DFT results

Ca2Pt2Ga (C2/c)
functional: r²SCAN
E_form: -1.1 eV atom⁻¹

TiMnCo4 (F-43m)
functional: r²SCAN
E_form: -0.2 eV atom⁻¹

BaYCuSi3 (Fmmm)
functional: r²SCAN
E_form: -0.5 eV atom⁻¹

Y12Cu6Sn (Im-3)
functional: r²SCAN
E_form: -0.3 eV atom⁻¹

CaCu2 (P6/mmm)
functional: r²SCAN
E_form: -0.1 eV atom⁻¹

FeCr2SeS3 (Cm)
functional: r²SCAN
E_form: -0.8 eV atom⁻¹

NaAgPuCl6 (P-31c)
functional: r2SCAN+rVV10
E_form: -1.8 eV atom⁻¹

Ba3MgTiWO9 (P63mc)
functional: r²SCAN
E_form: -3.1 eV atom⁻¹